TiAg$_2$Al$_4$ (No. 166) was studied in DFT-PBEsol, where its formation enthalpy equals -0.2 eV per atom.
Within DFT (r2SCAN), V4Rh4As3P (Pm) is found to have a formation enthalpy of -0.6 eV per atom.
CuCr$_2$SnO$_6$ (No. 146) was studied in BEEF-vdW (remark: doubtful: it includes the strain energy of another functional's geometry), where its formation enthalpy equals -1.5 eV per atom.
SeS$_2$ (No. 166) was studied in SCAN (remark: doubtful: it includes the strain energy of another functional's geometry), where its formation enthalpy equals 0.3 eV per atom.
Ti$_2$NbAl$_5$ (No. 139) was studied in optB88-vdW (remark: doubtful: it includes the strain energy of another functional's geometry), where its formation enthalpy equals -0.4 eV per atom.
Within DFT (r2SCAN), CsWSO$_6$ (No. 149) is found to have a formation enthalpy of -1.6 eV per atom.
Within DFT-PBEsol, Ti$_2$NbCu$_6$ (No. 191) is found to have a formation enthalpy of -0.1 eV per atom.
Within PET-OMat-S (machine-learned potential), In$_4$AsSb$_3$ (No. 23) is found to have a formation enthalpy of 0.0 eV per atom.
Ag$_2$Zn$_2$AlGaS$_6$ (No. 1) was studied in DFT-PBEsol, where its formation enthalpy equals -0.7 eV per atom.
Rb$_2$AsGeH (No. 11) was studied in rev-vdW-DF2, where its formation enthalpy equals -0.3 eV per atom.
Within DFT (LDA), C8H6Cl4 (P-1) (remark: doubtful: it includes the strain energy of another functional's geometry) is found to have a formation enthalpy of -0.2 eV per atom.
Within DFT (LDA), LaSn$_2$TaO$_6$ (No. 225) is found to have a formation enthalpy of -2.3 eV per atom.
Within SCAN+rVV10, InTaO$_4$ (No. 5) (remark: doubtful: it includes the strain energy of another functional's geometry) is found to have a formation enthalpy of -2.6 eV per atom.
Experimentally, Ba3N2 (phase not stated) has a formation enthalpy of -90.7 kcal/mol (298 K). Ba$_3$N$_2$ (No. 12) was studied in DFT-PBEsol, where its formation enthalpy equals -0.5 eV per atom.
ScNbCu4Ga2 (P4/mmm) was studied in rMS-RPBEl (remark: doubtful: it includes the strain energy of another functional's geometry), where its formation enthalpy equals -0.1 eV per atom.
Ir$_7$Co (No. 225) was studied in hybrid DFT (HSE06), where its formation enthalpy equals -0.1 eV per atom.